r2SCAN+rVV10 gives polar orthorhombic (Pca21) HfO<sub>2</sub> with Ba on 3.12% of the cation sites and Mo on 3.12% of the cation sites (stress-free, one quasi-random Hf30BaMoO64 cell, single domain, axis 1 the long one and 3 along the polarization as counted from fluorite) (remark: functionals disagree widely) a clamped-ion piezoelectric coefficient e33 of 0.62 C m⁻² and an internal-strain term of e33 of -2.32 C m⁻². G0W0@ωB97X-D3(BJ)//ωB97X-D3(BJ) gives gaseous PH2(vinyl) (name: vinylphosphine) a binding energy of occupied level 1, counted from the highest, with levels of like energy grouped of 9.9 eV, a binding energy of occupied level 2, counted from the highest, with levels of like energy grouped of 10.5 eV, a binding energy of occupied level 3, counted from the highest, with levels of like energy grouped of 12.5 eV, a binding energy of occupied level 4, counted from the highest, with levels of like energy grouped of 13.7 eV, a binding energy of occupied level 5, counted from the highest, with levels of like energy grouped of 14.5 eV and a binding energy of occupied level 6, counted from the highest, with levels of like energy grouped of 16.3 eV.